First-principles data

## a-InGaZnO (In:Ga:Zn = 3:1:1), O atom (bonded to 1 In, 1 Ga and 1 Zn; 2.44 Å from the defect) at interstitial H (charge -1; as H on metal; nearest metals Ga at 1.7 Å, In at 1.8 Å, Zn at 2.7 Å, In at 3.2 Å and In at 3.3 Å)
r²SCAN results
remark: not checked against measurements; a learned potential made the glass; usually not the lowest form at this charge; without the cell's charged background, about 0.2 eV higher per unit of positive charge; with the core hole its sign may differ
ΔEB(O 1s, initial state) with respect to the pristine-film O average: -0.08 eV
initial-state oxygen 1s core-electron binding energy minus that of the same atom without the defect: -0.30 eV

## a regular O atom near the interface of amorphous Al2O3 on amorphous In3GaZn2O8, 2.1 Å into the amorphous Al2O3 from interface 2, total charge +1, reaction: O-H → H on another O, sought towards the channel's middle
HSE06 + transition-state theory with a kT/h prefactor results
remark: one path at one site in one model; an end point may not be fully relaxed; not checked against measurements
log10 of the zero-point-energy-corrected forward reaction frequency in Hz (s⁻¹) at 125 °C: 4.0
log10 of the zero-point-energy-corrected forward reaction frequency in Hz (s⁻¹) at 400 °C: 7.9

## vapor-phase elimination of atomic Br from YBr2 to give YBr
B2GP-PLYP-D3(BJ)//ωB97X-D3(BJ) results
remark: not checked against measurements
bond dissociation energy at 0 K: 4.38 eV

## gaseous SnMe3(CH2SiMe3), name: trimethyl(trimethylsilylmethyl)tin
ωB97X-D3(BJ) results
ZPVE: 6.735 eV